crystal & symmetry & case & method & remark & result \\
\hline
a-InGaZnO (In:Ga:Zn = 1:1:2) & - & O atom (bonded to 1 In, 1 Ga and 2 Zn; 2.86 Å from the defect) at an O vacancy (charge 0; the missing O was bonded to 2 In and 2 Zn; nearest metals Zn at 1.7 Å, In at 2.0 Å, In at 2.1 Å, Zn at 2.4 Å and In at 3.2 Å) & r2SCAN meta-GGA & not checked against measurements; a learned potential made the glass; with the core hole its sign may differ & initial-state O 1s binding-energy shift (relative to its element's mean in the defect-free film) 0.23 eV; initial-state O 1s binding-energy shift (relative to the same atom without the defect) 0.21 eV \\
one Zn atom on a defect-free, freestanding hexagonal SiO2 bilayer & - & - & r²SCAN+rVV10 & not checked against measurements & barrier to pass through the sheet from where it lands 0.96 eV \\
wurtzite ZnO & P63mc & interstitial H, charge +1, no free-carrier scattering, 1e20 defects/cm³, averaged over directions & PBEsol (partly with r²SCAN force constants) + T-matrix and Boltzmann transport & the same calculation in r2SCAN missed its lab check on dopants that give free carriers; the defect's scattering is probably a little low; rough, as an atom is too loosely held to be harmonic & lattice thermal conductivity at 200 K 39.9 W/(m K); lattice thermal conductivity at 400 K 21.1 W/(m K); lattice thermal conductivity at 600 K 14.0 W/(m K) \\
gas-phase reaction CoCp(CO)(N2) → CoCp(N2) + CO & - & - & PBE0-D3(BJ) & a ground state's spin is unsure & Co-C distance to the leaving ligand in the reactant 1.730 Å; total Wiberg-Mayer bond order to the leaving ligand 0.99; relaxed force constant of the bond that breaks 339 N/m; Bader charge on the leaving ligand in the reactant -0.21 e; electronic dissociation energy to unrelaxed fragments 146 kJ/mol \\
amorphous SiO2 with a surface OH density of 4.1 nm⁻² & - & reaction O-H* + Si2H6 → O-SiH2(SiH3)* + H2 (first ligand exchange), periodic cell with a 1.45 nm² cross section & transition-state theory on HSE06-D3(BJ)//r²SCAN+rVV10 with a CCSD(T) cluster correction & r2SCAN+rVV10 missed its lab check on barriers; one patch of a glass that a learned potential made & log10 of the rate of crossing the barrier in s⁻¹ (from the gas at 1 Torr, per free site, 100 °C) -15.5; log10 of the rate of crossing the barrier in s⁻¹ (from the gas at 1 Torr, per free site, 200 °C) -12.1; log10 of the rate of crossing the barrier in s⁻¹ (from the gas at 1 Torr, per free site, 300 °C) -9.9; log10 of the rate of crossing the barrier in s⁻¹ (from the gas at 1 Torr, per free site, 400 °C) -8.3; log10 of the rate constant of crossing the barrier in s⁻¹ (from the adsorbed state, 100 °C) -12.8; log10 of the rate constant of crossing the barrier in s⁻¹ (from the adsorbed state, 200 °C) -7.9 \\
h-BN & - & bismuth replacing boron & r²SCAN+rVV10 & - & unpaired electrons (charge +1) 1; unpaired electrons (charge 0) 0.0; unpaired electrons (charge -2) 0.0; local moment on the Bi atom (charge +1, in its PAW sphere) -0.02 μB \\
Cu & Fm-3m & pulled along [111] under a steady isostatic pressure of 4 GPa, otherwise free to deform, stress and strain zeroed after pressurization & RPBE & - & true tensile stress (at 1% tensile strain) 1.99 GPa; true tensile stress (at 2.5% tensile strain) 4.84 GPa; true tensile stress (at 5% tensile strain) 9.13 GPa; true tensile stress (at 7.5% tensile strain) 12.8 GPa; true tensile stress (at 10% tensile strain) 15.8 GPa \\
the aqueous cleavage of the Si-O bond of Si(OSiH3)3-OH (a cluster model of SiO2) by HF2⁻ & - & 3 further explicit waters, etchant at 1 mol/L, associative path & ωB97M-V/C-PCM//B3LYP-D4 & this method missed its lab check & Gibbs energy barrier at 25 °C (largest rise from the reactants or any minimum reached first) 52.3 kJ/mol; log10 of the Eyring rate per bond in s⁻¹ (25 °C, 1 mol/L of etchant) 3.6 \\
Ruddlesden-Popper Sr2TiO4 with 1 La for Sr and 1 Sc for Ti in 4 formula units & - & lowest arrangement found, stress-free, space group P1, the ideal Ruddlesden-Popper cell's axes a ≤ b & GGA-PBEsol & not checked against measurements; includes local shifts around the defects & mean polar displacement of Ti along a 0.003 Å; mean polar displacement of Ti along b 0.014 Å; mean polar displacement of Ti along c 0.027 Å \\
gas-phase dissociative electron attachment e⁻ + nBuOH → nPr + CH2OH⁻ & - & parent molecule: 1-butanol & ωB97M-V//ωB97X-D3(BJ) & not checked against measurements & thermochemical threshold energy at 0 K 3.83 eV \\
wurtzite GaN with Lu on 16.7% of the cation sites & - & (0001) film at -1% biaxial strain, one quasi-random Ga40Lu8N48 cell & r2SCAN meta-GGA & not checked against measurements & static permittivity perpendicular to c (at fixed strain) 9.90; static permittivity along c (at fixed strain) 11.45 \\
SiBr2N(CH3)2(a) → SiBrN(CH3)2(a) + Br(a) on the Si-terminated (112) face of the tetragonal polymorph of MoSi2 & - & - & rev-vdW-DF2 & this method missed its lab check & activation barrier from the adsorbed reactant 0.09 eV \\
CH3CH adsorbed on Al/Ni-terminated NiAl(110) & - & - & rev-vdW-DF2 & this method missed its lab check & formation energy (against CH4(g) and H2(g)) 2.15 eV \\
Mn at the Σ3 (112)[1-10] symmetric tilt grain boundary in bcc Mo & - & one solute atom per 0.73 nm² & GGA-PBEsol & the same calculation in r2SCAN missed its lab check & segregation energy from a substitutional site in bulk Mo (negative if bound) (most stable site) -0.14 eV \\
(Gd, Ta) co-doped monoclinic HfO2 (P21/c) with 6.25% Gd and 6.25% Ta on the cation sites & - & 0 GPa, Hf28Gd2Ta2O64 quasirandom supercell, single configuration & HSE06 hybrid DFT & not checked against measurements & shortest edge of the pseudocubic cell 5.143 Å; middle edge of the pseudocubic cell 5.188 Å; longest edge of the pseudocubic cell 5.318 Å \\
zinc-blende Si0.5Ge0.5 & - & platinum replacing silicon, ordered alloy, ground-state structure in each charge state & r2SCAN meta-GGA & the same atoms are lower as another defect; the spin is unsure; not checked against measurements & transition level above valence band (+1/0) 0.18 eV; pressure coefficient of the transition level's height above the valence band (+1/0) -4 meV/GPa; pressure coefficient of the transition level's depth below the conduction band (+1/0) -13 meV/GPa \\